Simulation summary

1. clean TiN(100) surface, reaction SiH3(NSi2H6) → SiH2(NSi2H6)* + H* at a full inhibitor layer of butanethiol (bound by BuSH → C4H9S* + ½ H2; 5.6 per nm²), less one molecule per cell,, surface cell area 1.78 nm², p = 10 Pa: transition-state theory on rev-vdW-DF2//r2SCAN+rVV10 (remark: not checked against measurements; assumes that the H is carried off; its electronic state is in doubt; the reference layer relaxed to a lower form; with estimated vibrations) log10 of the site-normalized net reaction rate in s⁻¹ at 150 °C, with competing channels neglected -18.3, log10 of the site-normalized net reaction rate in s⁻¹ at 250 °C, with competing channels neglected -15.5, log10 of the site-normalized net reaction rate in s⁻¹ at 350 °C, with competing channels neglected -13.5
2. a-SiO2 with an OH site density of 4.1 sites/nm², dicarbonyl(methylcyclopentadienyl)(nitrosyl)molybdenum adsorbed on a full inhibitor layer of bis(dimethylamino)dimethylsilane (bound by SiMe2(NMe2)2 + H* → SiC4H12N* + C2H7N; 2.1 per nm²), less one molecule per cell,, in-plane cell area 1.45 nm²: rev-vdW-DF2//r2SCAN+rVV10 (remark: not checked against measurements; one patch of a glass that a learned potential made; the reference layer relaxed to a lower form; the slab has a lower form) molecular adsorption energy, E(surface + molecule) − E(surface) − E(molecule) -0.66 eV
3. clean Co(0001), dicarbonyl(cyclopentadienyl)cobalt adsorbed on a full inhibitor layer of (dimethylamino)trimethylsilane (bound by SiMe3(NMe2) → SiC5H14N* + ½ H2; 2.0 per nm²), in-plane cell area 1.47 nm²: transition-state theory on rev-vdW-DF2//r2SCAN+rVV10 (remark: not checked against measurements; with estimated vibrations) activation energy of non-dissociative desorption at 250 °C (Arrhenius) 1.59 eV, log10[k_des,mol (s⁻¹)] at 150 °C -0.3, log10[k_des,mol (s⁻¹)] at 250 °C 3.3, log10[k_des,mol (s⁻¹)] at 350 °C 5.8
4. bare W(110), reaction C3H7O* + H2O → iPrOH + OH* at a full inhibitor layer of isopropanol (bound by iPrOH → C3H7O* + ½ H2; 4.0 per nm²), 1.48 nm² cell, gas at 10 Pa: transition-state theory on rev-vdW-DF2//r2SCAN+rVV10 (remark: r2SCAN+rVV10 missed its lab check on layers' densities and losses; includes a rearrangement of the surface; the loss may only thin the layer; the top comes before the co-reactant splits) log10 of the site-normalized net reaction rate in s⁻¹ at 150 °C, with competing channels neglected -0.9, log10 of the site-normalized net reaction rate in s⁻¹ at 250 °C, with competing channels neglected 0.5, log10 of the site-normalized net reaction rate in s⁻¹ at 350 °C, with competing channels neglected 1.2, log10 of the site-normalized net reaction rate in s⁻¹ at 450 °C, with competing channels neglected 1.3
5. clean Ru(0001), (cyclopentadienyl)tris(dimethylamido)hafnium adsorbed on a full inhibitor layer of octylphosphonic acid (bound by OctPO3H2 → PC8H18O3* + ½ H2; 5.7 per nm²), in-plane cell area 1.57 nm²: optB88-vdW//r2SCAN+rVV10 (remark: not checked against measurements) molecular adsorption energy, E(surface + molecule) − E(surface) − E(molecule) -0.69 eV
6. a-Al2O3 with an OH site density of 7.2 sites/nm², (cyclopentadienyl)indium adsorbed on a full inhibitor layer of (dimethylamino)trimethylsilane (bound by SiMe3(NMe2) + H* → SiC3H9* + C2H7N; 2.7 per nm²), less one molecule per cell,, in-plane cell area 1.11 nm²: r2SCAN+rVV10 (remark: not checked against measurements; one patch of a glass that a learned potential made; the slab has a lower form) molecular adsorption energy, E(surface + molecule) − E(surface) − E(molecule) -0.87 eV
7. clean Mo(110), reaction C8H17S* + H2 → OctSH + H* at a full inhibitor layer of 1-octanethiol (bound by OctSH → C8H17S* + ½ H2; 5.9 per nm²), in-plane cell area 1.54 nm²: r2SCAN+rVV10 dTS(H–S) of the bond formed in the reaction 1.59 Å, transition-state distance of the cleaved H-H bond 2.16 Å, smallest of the 3 scissile sulfur–molybdenum bond distances at the transition state 2.34 Å, longest sulfur–molybdenum distance in the transition state among the 3 such bonds broken in the reaction 2.58 Å, lower bound on the magnitude of the imaginary vibrational frequency at the transition state 598 cm^-1, zero-point energy of the transition state less that of the separated reactants 0.06 eV
8. clean Cu(100), bis(ethylcyclopentadienyl)ruthenium adsorbed on a full inhibitor layer of (dimethylamino)trimethylsilane (bound by SiMe3(NMe2) → SiC5H14N* + ½ H2; 2.0 per nm²), less one molecule per cell,, in-plane cell area 1.01 nm²: transition-state theory on optB88-vdW//r2SCAN+rVV10 (remark: not checked against measurements; crowded by its periodic images; with estimated vibrations) activation energy of non-dissociative desorption at 250 °C (Arrhenius) 1.08 eV, log10[k_des,mol (s⁻¹)] at 150 °C 5.3, log10[k_des,mol (s⁻¹)] at 250 °C 7.8, log10[k_des,mol (s⁻¹)] at 350 °C 9.5
9. amorphous MoO3 with 4.1 OH per nm² (a model of molybdenum's native oxide), carrying the product of Mo(cht)(CO)3 → Mo(cht)(CO)2* + CO, reaction Mo(cht)(CO)2* + H2 → MoH(cht)(CO)2* + H* (with that H on an atom that held the fragment), surface cell area 1.46 nm², p = 10 Pa: transition-state theory on HSE06-D3(BJ)//r2SCAN+rVV10 (remark: not checked against measurements; a higher saddle may lie on the way; a lower path may exist; a spin crossing wasn't calculated; one patch of a glass that a learned potential made; the adsorbed and transition states count from slightly different forms of the surface; the precursor's own reaction is doubtful; the product can fall back, so it assumes a further step that takes 1 s; the reference surface relaxed to a lower form; the surface rearranged as it relaxed; with estimated vibrations) log10 of the site-normalized net reaction rate in s⁻¹ at 150 °C, with competing channels neglected -14.3, log10 of the site-normalized net reaction rate in s⁻¹ at 250 °C, with competing channels neglected -10.8, log10 of the site-normalized net reaction rate in s⁻¹ at 350 °C, with competing channels neglected -8.5, log10 of the site-normalized net reaction rate in s⁻¹ at 450 °C, with competing channels neglected -8.2
10. NiSi(010) without adsorbates, in the Pnma convention that takes b as the shortest axis, reaction Ru(dmbd)(CO)3 → Ru(dmbd)(CO)2* + CO* (Ru(dmbd)(CO)3 = tricarbonyl(2,3-dimethylbutadiene)ruthenium), surface cell area 1.13 nm², p = 10 Pa: transition-state theory on optB88-vdW//r2SCAN+rVV10 (remark: r2SCAN+rVV10 missed its lab check on sticking probabilities; a lower, reacted state exists; the slab has a lower form) log10 of the backward rate constant (s⁻¹) at 250 °C 6.5
11. CoSi2(111) (bare, Si-Co-Si termination), reaction C5H14NSi* → CH3* + C4H11NSi* at a full inhibitor layer of (dimethylamino)trimethylsilane (bound by SiMe3(NMe2) → SiC5H14N* + H*; 2.7 per nm²), in-plane cell area 1.10 nm²: transition-state theory on rev-vdW-DF2//r2SCAN+rVV10 (remark: r2SCAN+rVV10 missed its lab check on layers' densities and losses; with estimated vibrations) Arrhenius activation energy Ea,f of the forward step, T = 250 °C 2.45 eV, log10 of the forward rate constant in s⁻¹ at 250 °C -10.7
12. wurtzite-type CoO(0001) surface with a bridging OH coverage of 5.7 nm⁻² (model of the native oxide of Co), reaction C6H11O* + H* → C6H12O at a full inhibitor layer of 3-hexyne (bound by hexyne + H* → C6H11*; 2.8 per nm²), in-plane cell area 1.40 nm²: r2SCAN+rVV10 (remark: this method missed its lab check on layers' densities and losses) reaction energy with products adsorbed 1.53 eV, energy of reaction to the separated products 2.51 eV, energy of desorption of the volatile product 0.98 eV
13. amorphous TiO2 with 4.1 OH per nm², carrying the product of O-H* + Ru(dmpd)2 → O-Ru(dmpd)* + Hdmpd, reaction Ru(dmpd)* + H2 → RuH* + Hdmpd, 1.46 nm² cell: r2SCAN+rVV10 (remark: one patch of a glass that a learned potential made; the precursor's own reaction is doubtful) r(Ru–H) for the bond formed, product structure 1.56 Å
14. a-HfO2 with an OH site density of 6.7 sites/nm², reaction O-H* + HfCpCl3 → O-Hf(C5H5)Cl2* + HCl (HfCpCl3 = trichloro(cyclopentadienyl)hafnium) at a full inhibitor layer of butanethiol (bound by BuSH + OH* → C4H9S* + H2O; 3.3 per nm²), less one molecule per cell,, surface cell area 1.19 nm², p = 10 Pa: transition-state theory on ωB97M-V//r2SCAN+rVV10 (remark: not checked against measurements; one patch of a glass that a learned potential made; with estimated vibrations) log10 of the site-normalized net reaction rate in s⁻¹ at 150 °C, with competing channels neglected 0.9, log10 of the site-normalized net reaction rate in s⁻¹ at 250 °C, with competing channels neglected 3.2, log10 of the site-normalized net reaction rate in s⁻¹ at 350 °C, with competing channels neglected 3.7
15. dimerized Ge(100)-(2×1) surface saturated with one H atom per dimer atom, reaction Ge-H* + RuO4 → Ge-(RuO4·H)*, in-plane cell area 1.28 nm²: HSE06-D3(BJ)//r2SCAN+rVV10 (remark: r2SCAN+rVV10 missed its lab check on barriers; a lower path may exist; an electron probably moves on adsorption; its electronic state is in doubt; the path was followed in a higher electronic state) activation energy Ea referenced to the adsorbed state 0.09 eV
16. Si0.5Ge0.5(100)-(2×1) with the dangling bond of each dimer atom saturated by one H, reaction Ge-H* + SiH3Cl → Ge-Cl* + SiH4, surface cell area 1.22 nm², p = 10 Pa: transition-state theory on optB88-vdW//r2SCAN+rVV10 (remark: r2SCAN+rVV10 missed its lab check on sticking probabilities; one random arrangement of the alloy) activation energy for reaction out of the adsorbed state from the Arrhenius equation at 250 °C 1.39 eV, log10 of the first-order rate constant for reaction of the adsorbed species, in s⁻¹, at 250 °C -1.0, log10 of the backward rate constant (s⁻¹) at 250 °C -0.8, log10 of the reaction probability at 250 °C -13.9